r2SCAN run on Ag6GaSn intermetallic (P4/mmm, No. 123) finished: reflectivity (450 nm) = 56 %, reflectivity (550 nm) = 81 %, reflectivity (633 nm) = 89 %, reflectivity (650 nm) = 89 %
r2SCAN run on MoPd6Ag (P4/mmm) finished: reflectivity (450 nm) = 67 %, reflectivity (550 nm) = 68 %, reflectivity (633 nm) = 70 %, reflectivity (650 nm) = 70 %
r2SCAN run on La4Pd12P (I4mm) finished: reflectivity (450 nm) = 49 %, reflectivity (550 nm) = 45 %, reflectivity (633 nm) = 44 %, reflectivity (650 nm) = 44 %
r2SCAN run on Sc5Au4Al (P4/mmm) finished: reflectivity (450 nm) = 38 %, reflectivity (550 nm) = 42 %, reflectivity (633 nm) = 51 %, reflectivity (650 nm) = 52 %
r2SCAN run on Sr3Ir4Sn4 intermetallic (I-43m, No. 217) finished: reflectivity (450 nm) = 40 %, reflectivity (550 nm) = 44 %, reflectivity (633 nm) = 41 %, reflectivity (650 nm) = 40 %
r2SCAN run on SrIr2GaSn intermetallic (P4/nmm, No. 129) finished: reflectivity (450 nm) = 53 %, reflectivity (550 nm) = 53 %, reflectivity (633 nm) = 55 %, reflectivity (650 nm) = 56 %
r2SCAN run on palladium tin antimonide (Pd8Sn2Sb) (Immm, No. 71) finished: reflectivity (450 nm) = 51 %, reflectivity (550 nm) = 60 %, reflectivity (633 nm) = 62 %, reflectivity (650 nm) = 62 %
r2SCAN run on scandium platinum silicide (ScPt2Si3) (C2/m, No. 12) finished: reflectivity (450 nm) = 46 %, reflectivity (550 nm) = 46 %, reflectivity (633 nm) = 45 %, reflectivity (650 nm) = 44 %
r2SCAN+rVV10 run on YIrBi (F-43m) finished: reflectivity (450 nm) = 47 %, reflectivity (550 nm) = 36 %, reflectivity (633 nm) = 38 %, reflectivity (650 nm) = 36 %
r2SCAN run on CaMg11Rh intermetallic (C2/m, No. 12) finished: reflectivity (450 nm) = 73 %, reflectivity (550 nm) = 72 %, reflectivity (633 nm) = 74 %, reflectivity (650 nm) = 74 %
r2SCAN run on scandium rhodium copper silicide (Sc2Rh5CuSi2) (P4/mbm, No. 127) finished: reflectivity (450 nm) = 47 %, reflectivity (550 nm) = 57 %, reflectivity (633 nm) = 61 %, reflectivity (650 nm) = 61 %
r2SCAN run on Zr2ZnAl3 (R-3m) finished: reflectivity (450 nm) = 53 %, reflectivity (550 nm) = 54 %, reflectivity (633 nm) = 56 %, reflectivity (650 nm) = 55 %
r2SCAN run on tantalum platinum germanide (TaPtGe) (Pnma, No. 62) finished: reflectivity (450 nm) = 46 %, reflectivity (550 nm) = 46 %, reflectivity (633 nm) = 48 %, reflectivity (650 nm) = 49 %
r2SCAN run on TiTa2Nb2 (C2/m) finished: reflectivity (450 nm) = 49 %, reflectivity (550 nm) = 46 %, reflectivity (633 nm) = 56 %, reflectivity (650 nm) = 59 %
r2SCAN run on Zr4MoAl3 intermetallic (P4/mmm, No. 123) finished: reflectivity (450 nm) = 55 %, reflectivity (550 nm) = 58 %, reflectivity (633 nm) = 55 %, reflectivity (650 nm) = 55 %
r2SCAN run on zirconium nickel hydride (Zr4Ni2H9) (P-1, No. 2) finished: reflectivity (450 nm) = 43 %, reflectivity (550 nm) = 47 %, reflectivity (633 nm) = 49 %, reflectivity (650 nm) = 49 %
r2SCAN run on SrPd3Ga4 intermetallic (P4/mmm, No. 123) finished: reflectivity (450 nm) = 65 %, reflectivity (550 nm) = 74 %, reflectivity (633 nm) = 75 %, reflectivity (650 nm) = 75 %
r2SCAN run on strontium rhodium phosphide (SrRh3P3) (C2/m, No. 12) finished: reflectivity (450 nm) = 47 %, reflectivity (550 nm) = 50 %, reflectivity (633 nm) = 51 %, reflectivity (650 nm) = 52 %
r2SCAN+rVV10 run on thallium monosulfide (TlS) (R-3m, No. 166) finished: reflectivity (450 nm) = 44 %, reflectivity (550 nm) = 34 %, reflectivity (633 nm) = 33 %, reflectivity (650 nm) = 34 %
r2SCAN run on La2ZnAl7 intermetallic (P-4m2, No. 115) finished: reflectivity (450 nm) = 62 %, reflectivity (550 nm) = 60 %, reflectivity (633 nm) = 61 %, reflectivity (650 nm) = 60 %
r2SCAN run on La2Cu4Al5 (Fmmm) finished: reflectivity (450 nm) = 57 %, reflectivity (550 nm) = 59 %, reflectivity (633 nm) = 59 %, reflectivity (650 nm) = 59 %
r2SCAN run on MgIrIn4 (I4/mcm) finished: reflectivity (450 nm) = 54 %, reflectivity (550 nm) = 52 %, reflectivity (633 nm) = 48 %, reflectivity (650 nm) = 48 %
r2SCAN run on RuPt7 intermetallic (Fm-3m, No. 225) finished: reflectivity (450 nm) = 74 %, reflectivity (550 nm) = 77 %, reflectivity (633 nm) = 79 %, reflectivity (650 nm) = 80 %
r2SCAN run on Ba2Au2Zn3 intermetallic (C2/m, No. 12) finished: reflectivity (450 nm) = 57 %, reflectivity (550 nm) = 57 %, reflectivity (633 nm) = 60 %, reflectivity (650 nm) = 60 %
r2SCAN run on Sc4GaGeN (Cmcm) finished: reflectivity (450 nm) = 42 %, reflectivity (550 nm) = 42 %, reflectivity (633 nm) = 48 %, reflectivity (650 nm) = 49 %
r2SCAN run on La2IrAgAu intermetallic (P4/nmm, No. 129) finished: reflectivity (450 nm) = 48 %, reflectivity (550 nm) = 47 %, reflectivity (633 nm) = 60 %, reflectivity (650 nm) = 60 %
r2SCAN run on SrNi intermetallic (Cmcm, No. 63) finished: reflectivity (450 nm) = 51 %, reflectivity (550 nm) = 47 %, reflectivity (633 nm) = 46 %, reflectivity (650 nm) = 46 %
r2SCAN run on SrAgAu2Ga (I-4m2) finished: reflectivity (450 nm) = 63 %, reflectivity (550 nm) = 70 %, reflectivity (633 nm) = 74 %, reflectivity (650 nm) = 74 %
r2SCAN run on Pd2Sn4Sb (R-3m) finished: reflectivity (450 nm) = 71 %, reflectivity (550 nm) = 75 %, reflectivity (633 nm) = 73 %, reflectivity (650 nm) = 73 %
r2SCAN run on Nb6MnAl2 intermetallic (P-62m, No. 189) finished: reflectivity (450 nm) = 57 %, reflectivity (550 nm) = 56 %, reflectivity (633 nm) = 56 %, reflectivity (650 nm) = 57 %
r2SCAN run on La6InGa (P4/mmm) finished: reflectivity (450 nm) = 65 %, reflectivity (550 nm) = 69 %, reflectivity (633 nm) = 68 %, reflectivity (650 nm) = 67 %
r2SCAN run on zirconium tin boride (Zr5Sn3B) (P63/mcm, No. 193) finished: reflectivity (450 nm) = 48 %, reflectivity (550 nm) = 53 %, reflectivity (633 nm) = 49 %, reflectivity (650 nm) = 48 %